formula & symmetry & system & theory & result \\
\hline
RhAl5 & #140 & - & r²SCAN & cell parameter a 6.387 Å; c-axis length 9.667 Å \\
Ba3Cu4Sb4 & C2/m & - & GGA-PBEsol & lowest zone-center optical phonon frequency (negative if imaginary) 33.19 cm^-1 \\
Sc4InAlN6 & #25 & C_N defect (site 1 of 6), on 1 of 24 sublattice sites & mTASK & cell spin magnetic moment 1 μ_B; largest on-site spin moment 0.326 μ_B \\
Ti8Pb3SiN4 & #166 & - & HSE & mean atomic volume 14 Å³/atom \\
Ti3NbGe5Si3 & #3 & neutral V_Ge defect (next to 8 Ge, 2 Nb, 1 Si and 3 Ti), 36-atom simulation cell & r²SCAN & electronic DOS in a window of about ±0.4 eV centered on the Fermi energy 0.387 states/eV per atom \\
Nb6RuIn & #200 & neutral Nb_Ru defect, 32-atom supercell, elemental reference states & SevenNet-l3i5 (machine-learned potential) & formation enthalpy 0.6 eV \\
Ag2GaAl6 & #12 & neutral O_i defect, 27-atom simulation cell & r²SCAN & maximum host-atom displacement 0.308 Å \\
A15 V3Au & - & Fe_Au defect, on 1 of 8 sublattice sites & r²SCAN+rVV10 & electronic DOS in a window of about ±0.4 eV centered on the Fermi energy 1.250 states/eV per atom \\